First-principles data

r²SCAN gives BiPd6Ca (P4/mmm) a bulk modulus B of 126 GPa.

r²SCAN predicts that VNb2B6 (P6/mmm) has a bulk resistivity times mean free path along the axis where the product is largest of 9.63 ×10⁻¹⁶ Ω m².

r2SCAN+U+rVV10 predicts that CdCu2Te3O8Cl2 (P2/c) has a ΔE_hull of 5 meV per atom, a crystal density of 5.20 g/cm3 and a ΔH_f (incl. SOC) of -1.107 eV/atom.

r²SCAN gives Ti2ZrS (Pnma) a computed E_gap of 0.00 eV.